Within RPBE ΔSCF on r2SCAN+rVV10 geometries, a surface Co atom (bonded to 9 Co, and to Cl of the adsorbate; level with the adsorbate-free surface's top heavy atom; one of 2 alike) beside reacted ClF3 (split into Cl (on Co) and 3 × F (on Co)) on Co(0001) (clean surface) (coverage = 1.19/nm2) (remark: its lab check passed, but had no case like this; its calibration, in a metal, may not carry over; other products may be lower; about the mean of a spin-split line) is found to have a Co 2p3/2 core-level binding energy (CLBE, Fermi-level reference, aligned to one measured peak) of 778.04 eV.
Within r2SCAN ΔSCF on r2SCAN+rVV10 geometries, a surface Co atom (bonded to 7 Si, and to Al of the adsorbate; 0.6 Å below the adsorbate-free surface's top heavy atom; one of 2 alike) beside reacted AlHMe2 (split into CH3Al (on Co and Si), H (on Co and Si) and CH3 (on Si)) on clean CoSi2(111) surface with Si–Co–Si trilayer termination (coverage = 0.91/nm2) (remark: its lab check passed, but had no case like this; its calibration, in a metal, may not carry over; other products may be lower) is found to have a Co 2p3/2 core-level binding energy (CLBE, Fermi-level reference, aligned to one measured peak) of 778.27 eV.
A Co atom (in C6H5CoO; bonded to 6 C, and to 3 Ir of the surface) of the adsorbed product of the step CoCp(CO)2 → Co(C5H5)(CO)* + CO* on bare Ir(111) (coverage 0.98 per nm²) was studied in r2SCAN ΔSCF on r2SCAN+rVV10 geometries (remark: its lab check passed, but had no case like this; its calibration, in a metal, may not carry over; the product may have lower forms; less sure for a transition metal in a compound), where its Co 2p3/2 core-level binding energy (CLBE, Fermi-level reference, aligned to one measured peak) equals 778.69 eV.